Computed values

[GGA-PBEsol] monoclinic Sr₂AgIn₃ in Cm: ρ(300 K) = 41 micro-ohm cm